compound & case & theory & remark & result \\
\hline
3C-CSi & Li$_{Si}$, charge q = 0, 2S = 3, n$_{def}$ = 1×10²⁰ cm⁻³ & r2SCAN + T-matrix and Boltzmann transport & this method missed its lab check; leaves out scattering by the defect's spin or reorientation; the change in the bonds probably reaches beyond the atoms calculated & average inverse relaxation time for phonon-defect scattering at 2 THz 0.45 ns⁻¹; average inverse relaxation time for phonon-defect scattering at 3 THz 2.5 ns⁻¹; average inverse relaxation time for phonon-defect scattering at 4 THz 9.1 ns⁻¹; average inverse relaxation time for phonon-defect scattering at 6 THz 98 ns⁻¹; average inverse relaxation time for phonon-defect scattering at 8 THz 170 ns⁻¹; average inverse relaxation time for phonon-defect scattering at 12 THz 91 ns⁻¹ \\
diamond (C) & La$_{C}$, charge +1, defect conc. 1E20 cm-3, w/o free-carrier scattering & PBEsol (partly with r2SCAN force constants) + T-matrix and Boltzmann transport & the same calculation in r2SCAN missed its lab check on dopants that give free carriers; from a small supercell, whose images affect the defect strongly & average inverse relaxation time for phonon-defect scattering at 4 THz 29 ns⁻¹; average inverse relaxation time for phonon-defect scattering at 6 THz 250 ns⁻¹; average inverse relaxation time for phonon-defect scattering at 8 THz 230 ns⁻¹; average inverse relaxation time for phonon-defect scattering at 12 THz 72 ns⁻¹; average inverse relaxation time for phonon-defect scattering at 16 THz 150 ns⁻¹; average inverse relaxation time for phonon-defect scattering at 24 THz 170 ns⁻¹ \\